Simulation summary

When a Ga atom (bonded to 4 O; 3.99 Å from the defect) at an O vacancy holding one H (charge +1; as H on metal; the missing O was bonded to 1 In, 1 Ga and 2 Zn; nearest metals Ga at 2.0 Å, Zn at 2.2 Å, Zn at 2.4 Å, In at 3.0 Å and Ga at 3.1 Å) in amorphous InGaZnO4 is calculated with r²SCAN (remark: not checked against measurements; a learned potential made the glass; without the cell's charged background, about 0.2 eV higher per unit of positive charge; with the core hole its sign may differ), the initial-state contribution to the Ga 1s binding energy shift from the average over Ga atoms in the defect-free film is 0.15 eV and the initial-state gallium 1s core-electron binding energy minus that of the same atom without the defect is -0.01 eV.